First-principles data

formula  symmetry  system  functional  remark  energy barrier for migration within the (1 0 0) plane [eV]  max. E$_{TS}$ over solute jumps [eV]
disilicon dinitride oxide  Cmc2$_{1}$, #36  diffusion of the As$_{\mathrm{N}}$-V$_{\mathrm{N}}$ complex, orthorhombic, charge state +1  HSE06  Of the many placings with an O atom on a site of N, only 15 close ones were among the starts; Another path has a saddle only 0.04 eV above this one's top, with an r2SCAN gap of just 0.7 eV  5.40  4.25